compound; space group; system; functional; remark; result
TiW2; P63/mmc, #194; -; SevenNet-0 (machine-learned potential); -; "arithmetic mean of the Voigt and Reuss shear moduli 40.68 GPa; Young's modulus (Voigt–Reuss–Hill average) 113.9 GPa; second-order elastic constant C11 250.0 GPa; second-order elastic constant C12 157.1 GPa; second-order elastic constant C13 157.7 GPa; second-order elastic constant C33 261.6 GPa"
Cu2InSn; Pmc21, #26; -; PET-OMat-S (machine-learned potential); -; "arithmetic mean of the Voigt and Reuss shear moduli 23.14 GPa; Young's modulus (Voigt–Reuss–Hill average) 62.79 GPa; energy difference ΔE with respect to the Pmmn phase 21.20 meV atom⁻¹; Poisson's ratio (Hill) 0.356; longitudinal acoustic velocity (polycrystalline average) 3.568 km s⁻¹; S-wave velocity of the polycrystalline material 1.685 km s⁻¹"
ScB3N4; P-43m; -; GGA-PBEsol; -; "arithmetic mean of the Voigt and Reuss shear moduli 70.01 GPa; Young's modulus (Voigt–Reuss–Hill average) 193.4 GPa; second-order elastic constant C11 400.9 GPa; second-order elastic constant C12 207.4 GPa; second-order elastic constant C44 56.24 GPa"
Cs2Hg2Se3; C2/m, #12; -; PET-OMAD-S (machine-learned potential); -; "arithmetic mean of the Voigt and Reuss shear moduli 8.63 GPa; Young's modulus (Voigt–Reuss–Hill average) 22.49 GPa; Poisson's ratio (Hill) 0.303; longitudinal acoustic velocity (polycrystalline average) 2.221 km s⁻¹; S-wave velocity of the polycrystalline material 1.180 km s⁻¹; Debye temperature from elastic constants 120.5 K"
Hf3TiO8; Pm-3m; -; rev-vdW-DF2; -; "arithmetic mean of the Voigt and Reuss shear moduli 94.63 GPa; Young's modulus (Voigt–Reuss–Hill average) 253.0 GPa; Poisson's ratio (Hill) 0.337"
Sc4CuAuAg6; I4mm, #107; -; PET-OMat-S (machine-learned potential); -; "arithmetic mean of the Voigt and Reuss shear moduli 37.29 GPa; Young's modulus (Voigt–Reuss–Hill average) 98.52 GPa; second-order elastic constant C11 170.1 GPa; second-order elastic constant C12 31.02 GPa; second-order elastic constant C13 66.20 GPa; second-order elastic constant C33 161.2 GPa"
BaAu2; Imma, #74; keeping the BaHg2 lattice; PET-OMat-S (machine-learned potential); -; "arithmetic mean of the Voigt and Reuss shear moduli 9.04 GPa; Young's modulus (Voigt–Reuss–Hill average) 23.46 GPa; Poisson's ratio (Hill) 0.298; longitudinal acoustic velocity (polycrystalline average) 1.885 km s⁻¹; S-wave velocity of the polycrystalline material 1.011 km s⁻¹; Debye temperature from elastic constants 104.5 K"
Rb2AgAuH6; I4/mmm, #139; -; r²SCAN; -; "arithmetic mean of the Voigt and Reuss shear moduli 11.32 GPa; Young's modulus (Voigt–Reuss–Hill average) 27.60 GPa; second-order elastic constant C11 30.50 GPa; second-order elastic constant C12 5.59 GPa; second-order elastic constant C13 11.14 GPa"
Hf2V2C3; C2/m; -; MACE-MPA-0 (machine-learned potential); -; "arithmetic mean of the Voigt and Reuss shear moduli 131.3 GPa; Young's modulus (Voigt–Reuss–Hill average) 325.2 GPa; Poisson's ratio (Hill) 0.239; longitudinal acoustic velocity (polycrystalline average) 6.302 km s⁻¹; S-wave velocity of the polycrystalline material 3.692 km s⁻¹; Debye temperature from elastic constants 529.6 K"
GdYIn2Al4; P4/mmm, #123; -; MACE-MPA-0 (machine-learned potential); -; "arithmetic mean of the Voigt and Reuss shear moduli 44.26 GPa; Young's modulus (Voigt–Reuss–Hill average) 107.6 GPa; second-order elastic constant C11 109.1 GPa; second-order elastic constant C12 40.52 GPa; second-order elastic constant C13 39.12 GPa; second-order elastic constant C33 112.2 GPa"
Sc4Te3Se; Fm-3m; -; PET-MAD-S 1.6 (machine-learned potential); doubtful; "arithmetic mean of the Voigt and Reuss shear moduli 31.98 GPa; Young's modulus (Voigt–Reuss–Hill average) 83.49 GPa; ω_max(Γ) of the simulation cell 225.8 cm^-1; total energy with respect to the Cmmm-ordered phase 40.92 meV atom⁻¹; Poisson's ratio (Hill) 0.305; longitudinal acoustic velocity (polycrystalline average) 4.559 km s⁻¹"
hafnium titanate; Cmmm, #65; -; GGA-PBEsol; -; "arithmetic mean of the Voigt and Reuss shear moduli 109.4 GPa; Young's modulus (Voigt–Reuss–Hill average) 283.2 GPa; Poisson's ratio (Hill) 0.294; longitudinal acoustic velocity (polycrystalline average) 7.279 km s⁻¹; S-wave velocity of the polycrystalline material 3.929 km s⁻¹"